[r²SCAN] InGaZnO₄ in a low-density amorphous state at 5.53 g/cm³, O atom (bonded to 1 Ga and 2 Zn at 1.82 to 1.92 Å), defect-free, melt-quenched sample 6 (remark: such values missed their lab check; a learned potential made the glass): ¹⁷O quadrupole coupling C_Q (eQV_zz/h) = -4.42 MHz, asymmetry parameter η of the electric field gradient tensor = 0.78
[r2SCAN+rVV10] a-SiO₂ with a surface OH coverage of 4.1 per nm², reaction [CHO2]* + MoO2Cl2 → Cl* + [CHO2]MoO2Cl at a full inhibitor layer of HCOOH (bound by HCOOH + OH* → CHO2* + H2O; 4.1 per nm²), supercell area of 1.45 nm² (remark: not checked against measurements; an unconfirmed saddle; one patch of a glass that a learned potential made; the slab has a lower form): apparent barrier (transition state vs. separated reactants) = 0.81 eV, barrier height measured from the adsorbed state = 1.77 eV
[rev-vdW-DF2//r2SCAN+rVV10] bare Ru(0001), inhibitor layer of butylphosphonic acid (bound by BuPO3H2 → PC4H10O3* + ½ H2), 1.57 nm² cell (remark: r2SCAN+rVV10 missed its lab check on layers' densities and losses): reaction energy per additional molecule on increasing the coverage from 0 to 0.6 nm⁻² = -1.89 eV, reaction energy per additional molecule on increasing the coverage from 0.6 to 1.3 nm⁻² = -2.52 eV, reaction energy per additional molecule on increasing the coverage from 1.3 to 1.9 nm⁻² = -2.36 eV, reaction energy per additional molecule on increasing the coverage from 1.9 to 2.5 nm⁻² = -1.95 eV, reaction energy per additional molecule on increasing the coverage from 2.5 to 3.2 nm⁻² = -2.23 eV, reaction energy per additional molecule on increasing the coverage from 3.2 to 3.8 nm⁻² = -2.28 eV